Computed values

Au (Fm-3m), Be on Au's site at the intrinsic stacking fault on (111), relative to its site in the bulk; RPBE on rescaled r2SCAN geometries (VASP) (remark: not checked against measurements; a lower structure may be missing); relative energy of the site with local hexagonal stacking at a distance of 1.2 Å from the middle of the fault: 0.001 eV; site energy at 3.6 Å from the fault center (cubic stacking): -0.006 eV
Cu (Fm-3m), palladium as a solute on the (111) face, with respect to substitutional Pd on a mid-terrace top-layer Cu site, unreconstructed stepped (332) surface with 11.7 Å wide terraces separated by close-packed, {111}-microfaceted B steps, one Pd every 7.6 Å along the step direction; DFT (PBEsol) (remark: not checked against measurements); relative energy of the solute on a step-edge Cu lattice site: 0.08 eV; E_site (solute replacing top-layer Cu at the step foot): 0.02 eV; site energy as a step-attached adatom (extra Cu atom referenced to the bulk): 0.59 eV; site energy as a terrace adatom (extra Cu atom referenced to the bulk): 1.44 eV